Simulation summary

ZnGa₂SiN₄ (#121), with the lattice vectors of ZnGa₂GeN₄ | DFT-PBEsol | computed band gap 2.19 eV
AlNb2Mo3 (Cmmm) | DFT (LDA) | density of states within about 0.2 eV of the Fermi level 0.811 states/eV per atom
Sn₃Si₂Ge (#44), -1.5% biaxial strain in (001), no Poisson relaxation | DFT-r2SCAN (remark: without LO-TO splitting) | highest zone-center phonon frequency 399 cm-1
Y₆ZnHg₃In₂ (#107) | DFT-PBEsol | volume 24.5 Å³/atom